{"compound": "hydroxylated monoclinic ZrO2(-111) with 4.5×10¹⁴ cm⁻² bridging OH groups", "system": "reaction OH* + aniline → NHPh* + H2O (surface group's replacement), in-plane supercell area 1.33 nm²", "method": "rev-vdW-DF2//r²SCAN+rVV10", "remark": "not checked against measurements; the barrier may be largely the molecule's release from another site; the product isn't quite the equation's", "E_a (relative to the adsorbed state) [eV]": 0.28, "energy of the transition state above the separated reactants [eV]": -0.97, "reverse barrier from the adsorbed products [eV]": 0.02, "overall barrier height, largest energy difference between any state and a later, higher one, counting desorption [eV]": 1.38}
{"compound": "the gas-phase ion-pair formation e⁻ + IrHF2 → IrF2⁺ + H⁻ + e⁻", "method": "B2GP-PLYP-D3(BJ)//ωB97X-D3(BJ)", "remark": "not checked against measurements", "thermodynamic energy threshold E_thr at 0 K [eV]": 12.77}